{"formula": "Cd2OTe", "sg": "I-42d", "xc": "DFT (r2SCAN)", "average phonon frequency of the Cd atoms [cm⁻¹]": 103, "average phonon frequency of the O atoms [cm⁻¹]": 368, "average phonon frequency of the Te atoms [cm⁻¹]": 105}
{"formula": "rocksalt zirconium nitride", "sg": "Fm3̄m", "xc": "DFT (r2SCAN)", "average phonon frequency of the Zr atoms [cm⁻¹]": 186, "average phonon frequency of the N atoms [cm⁻¹]": 469}
{"formula": "Co₂Pd₂O₇", "sg": "Fd3̄m", "xc": "r²SCAN+U", "phonon band centre [cm⁻¹]": 375, "T_D derived from the average phonon frequency [K]": 720, "largest gap in the vibrational density of states (VDOS) [cm⁻¹]": 105, "zero-point energy [meV atom⁻¹]": 69.8, "specific heat at constant volume at 298 K [J g⁻¹ K⁻¹]": 0.465}
{"formula": "CaPdP₂O₇", "sg": "Imma", "xc": "DFT (r2SCAN)", "average phonon frequency of the Ca atoms [cm⁻¹]": 190, "average phonon frequency of the Pd atoms [cm⁻¹]": 196, "average phonon frequency of the P atoms [cm⁻¹]": 629, "average phonon frequency of the O atoms [cm⁻¹]": 528}
{"formula": "KCu₃S₂", "sg": "C2/m", "xc": "DFT (r2SCAN)", "average phonon frequency of the K atoms [cm⁻¹]": 117, "average phonon frequency of the Cu atoms [cm⁻¹]": 112, "average phonon frequency of the S atoms [cm⁻¹]": 234}
{"formula": "VPd₂", "sg": "Immm", "xc": "DFT (r2SCAN)", "average phonon frequency of the V atoms [cm⁻¹]": 195, "average phonon frequency of the Pd atoms [cm⁻¹]": 151}
{"formula": "BiPtSbO₆", "sg": "P3̄1c", "xc": "DFT (r2SCAN)", "average phonon frequency of the Bi atoms [cm⁻¹]": 94, "average phonon frequency of the Pt atoms [cm⁻¹]": 199, "average phonon frequency of the Sb atoms [cm⁻¹]": 234, "average phonon frequency of the O atoms [cm⁻¹]": 450}
{"formula": "In₂BiAs", "sg": "I4̄2d", "xc": "r²SCAN+rVV10", "average phonon frequency of the In atoms [cm⁻¹]": 113, "average phonon frequency of the Bi atoms [cm⁻¹]": 85, "average phonon frequency of the As atoms [cm⁻¹]": 164}
{"formula": "InVF₃", "sg": "Pm3̄m", "xc": "r²SCAN+U", "average phonon frequency of the In atoms [cm⁻¹]": 51, "average phonon frequency of the V atoms [cm⁻¹]": 253, "average phonon frequency of the F atoms [cm⁻¹]": 222}
{"formula": "ZnSiP", "sg": "C2/m", "xc": "DFT (r2SCAN)", "phonon band centre [cm⁻¹]": 255, "T_D derived from the average phonon frequency [K]": 489, "largest gap in the vibrational density of states (VDOS) [cm⁻¹]": 0, "zero-point energy [meV atom⁻¹]": 47.4, "specific heat at constant volume at 298 K [J g⁻¹ K⁻¹]": 0.517}
{"formula": "LaAs₂P", "sg": "Pm", "xc": "DFT (r2SCAN)", "average phonon frequency of the La atoms [cm⁻¹]": 115, "average phonon frequency of the As atoms [cm⁻¹]": 142, "average phonon frequency of the P atoms [cm⁻¹]": 252}
{"formula": "half-Heusler HfIrSb", "sg": "F-43m", "xc": "DFT (r2SCAN)", "average phonon frequency of the Hf atoms [cm⁻¹]": 139, "average phonon frequency of the Ir atoms [cm⁻¹]": 134, "average phonon frequency of the Sb atoms [cm⁻¹]": 160}
{"formula": "Ba₂Mn₂Bi₂O", "sg": "P6₃/mmc", "xc": "r²SCAN+rVV10", "average phonon frequency of the Ba atoms [cm⁻¹]": 86, "average phonon frequency of the Mn atoms [cm⁻¹]": 171, "average phonon frequency of the Bi atoms [cm⁻¹]": 75, "average phonon frequency of the O atoms [cm⁻¹]": 340}
{"formula": "CuTa₂F₁₂", "sg": "P1̄", "xc": "r²SCAN+rVV10", "average phonon frequency of the Cu atoms [cm⁻¹]": 215, "average phonon frequency of the Ta atoms [cm⁻¹]": 177, "average phonon frequency of the F atoms [cm⁻¹]": 324}
{"formula": "ordered Mg₀.₂₅Cd₀.₅Zn₀.₂₅Se", "sg": "I4̄", "xc": "r²SCAN+rVV10", "average phonon frequency of the Mg atoms [cm⁻¹]": 254, "average phonon frequency of the Cd atoms [cm⁻¹]": 100, "average phonon frequency of the Zn atoms [cm⁻¹]": 143, "average phonon frequency of the Se atoms [cm⁻¹]": 149}
{"formula": "Magnéli phase V₅O₉", "xc": "r²SCAN+U", "phonon band centre [cm⁻¹]": 377, "T_D derived from the average phonon frequency [K]": 724, "largest gap in the vibrational density of states (VDOS) [cm⁻¹]": 18, "zero-point energy [meV atom⁻¹]": 70.2, "specific heat at constant volume at 298 K [J g⁻¹ K⁻¹]": 0.659}
{"formula": "Ca2Pd3O8", "sg": "C2/m", "xc": "DFT (r2SCAN)", "average phonon frequency of the Ca atoms [cm⁻¹]": 224, "average phonon frequency of the Pd atoms [cm⁻¹]": 265, "average phonon frequency of the O atoms [cm⁻¹]": 459}
{"formula": "AgInSnSe₄", "sg": "I4̄", "xc": "r²SCAN+rVV10", "average phonon frequency of the Ag atoms [cm⁻¹]": 75, "average phonon frequency of the In atoms [cm⁻¹]": 121, "average phonon frequency of the Sn atoms [cm⁻¹]": 143, "average phonon frequency of the Se atoms [cm⁻¹]": 142}
{"formula": "NiGeSe3", "sg": "C2/m", "xc": "r²SCAN+rVV10", "average phonon frequency of the Ni atoms [cm⁻¹]": 201, "average phonon frequency of the Ge atoms [cm⁻¹]": 200, "average phonon frequency of the Se atoms [cm⁻¹]": 155}
{"formula": "LaRhSbO₆", "sg": "P312", "xc": "DFT (r2SCAN)", "average phonon frequency of the La atoms [cm⁻¹]": 114, "average phonon frequency of the Rh atoms [cm⁻¹]": 267, "average phonon frequency of the Sb atoms [cm⁻¹]": 228, "average phonon frequency of the O atoms [cm⁻¹]": 438}
{"formula": "kalsilite KAlSiO₄", "sg": "P31c", "xc": "DFT (r2SCAN)", "average phonon frequency of the K atoms [cm⁻¹]": 118, "average phonon frequency of the Al atoms [cm⁻¹]": 498, "average phonon frequency of the Si atoms [cm⁻¹]": 605, "average phonon frequency of the O atoms [cm⁻¹]": 495}
{"formula": "beta-CsBiS₂", "xc": "r²SCAN+rVV10", "average phonon frequency of the Cs atoms [cm⁻¹]": 55, "average phonon frequency of the Bi atoms [cm⁻¹]": 80, "average phonon frequency of the S atoms [cm⁻¹]": 186}
{"formula": "ordered PtSe₁.₅S₀.₅", "sg": "P3̄m1", "xc": "r²SCAN+rVV10", "phonon band centre [cm⁻¹]": 187, "T_D derived from the average phonon frequency [K]": 359, "largest gap in the vibrational density of states (VDOS) [cm⁻¹]": 55, "zero-point energy [meV atom⁻¹]": 34.8, "specific heat at constant volume at 298 K [J g⁻¹ K⁻¹]": 0.210}
{"formula": "MgV2O4", "sg": "I41/a", "xc": "r²SCAN+U", "average phonon frequency of the Mg atoms [cm⁻¹]": 349, "average phonon frequency of the V atoms [cm⁻¹]": 292, "average phonon frequency of the O atoms [cm⁻¹]": 464}
{"formula": "InGa₂F₉", "sg": "P321", "xc": "DFT (r2SCAN)", "average phonon frequency of the In atoms [cm⁻¹]": 184, "average phonon frequency of the Ga atoms [cm⁻¹]": 261, "average phonon frequency of the F atoms [cm⁻¹]": 319}
{"formula": "perovskite sodium zinc fluoride", "xc": "DFT (r2SCAN)", "average phonon frequency of the Na atoms [cm⁻¹]": 184, "average phonon frequency of the Zn atoms [cm⁻¹]": 197, "average phonon frequency of the F atoms [cm⁻¹]": 268}
{"formula": "Rb₂WBr₆", "sg": "C2/m", "xc": "r²SCAN+U+rVV10", "average phonon frequency of the Rb atoms [cm⁻¹]": 55, "average phonon frequency of the W atoms [cm⁻¹]": 130, "average phonon frequency of the Br atoms [cm⁻¹]": 105}
{"formula": "double perovskite La₂ZnIrO₆", "xc": "DFT (r2SCAN)", "phonon band centre [cm⁻¹]": 291, "T_D derived from the average phonon frequency [K]": 559, "largest gap in the vibrational density of states (VDOS) [cm⁻¹]": 33, "zero-point energy [meV atom⁻¹]": 54.2, "specific heat at constant volume at 298 K [J g⁻¹ K⁻¹]": 0.327}
{"formula": "Zn₅Al₂S₈", "sg": "I4̄m2", "xc": "DFT (r2SCAN)", "average phonon frequency of the Zn atoms [cm⁻¹]": 148, "average phonon frequency of the Al atoms [cm⁻¹]": 327, "average phonon frequency of the S atoms [cm⁻¹]": 271}
{"formula": "ZrGa₂", "sg": "Cmmm", "xc": "DFT (r2SCAN)", "average phonon frequency of the Zr atoms [cm⁻¹]": 174, "average phonon frequency of the Ga atoms [cm⁻¹]": 149}
{"formula": "TiW", "sg": "Fd3̄m", "xc": "DFT (r2SCAN)", "average phonon frequency of the Ti atoms [cm⁻¹]": 211, "average phonon frequency of the W atoms [cm⁻¹]": 125}
{"formula": "aluminum diboride", "sg": "P6/mmm", "xc": "DFT (r2SCAN)", "average phonon frequency of the Al atoms [cm⁻¹]": 263, "average phonon frequency of the B atoms [cm⁻¹]": 631}